Fe4Zn3(101) in I4/mmm, no. 139, 8.6 Å film | GGA-PBEsol | E_vac − E_F: 4.0 eV
Pt5ZnAs in P4/mmm, no. 123 | r²SCAN | near-Fermi-level density of states (DOS, window half-width ≈ 0.4 eV): 0.435 states/eV per atom
Ba3CaSe4 in P4/mmm, neutral Ba vacancy (site 1 of 2), 32-atom cell | HSE06 (remark: doubtful: the moment doesn't fit the electron count, so bands are partly filled on this k-mesh) | calculated largest spacing between adjacent energy levels near the Fermi level: 2.728 eV | calculated occupied-unoccupied gap: 0.000 eV | net magnetic moment of the simulation cell (spin only): 0.757 Bohr magnetons | maximum spin magnetic moment on a single atom: 0.155 Bohr magnetons
ordered W0.5Mo0.5SeTe, point defect V_{Te}^{0} in a sheet, 36-atom cell, from the pure elements | PET-MAD-S 1.6 (machine-learned potential) | defect formation energy: 2.4 eV
NiZnAs in F-43m, no. 216, point defect Pd_{Ni}, 1 in 8 | SCAN (remark: doubtful: it includes the strain energy of another functional's geometry) | substitutional energy: -0.1 eV
PbCd2STe2(11-20) in P3m1, no. 156, 11.7 Å film | sX-LDA | conduction band minimum below the vacuum level: 3.6 eV
YTa2N4 in Cmcm | r²SCAN | near-Fermi-level density of states (DOS, window half-width ≈ 0.4 eV): 0.150 states/eV per atom
V5Ga2Si in Fmmm, no. 69, point defect Si_{Ga}^{0}, 32-atom cell, from the pure elements | PET-OMat-S (machine-learned potential) | defect formation energy: -1.1 eV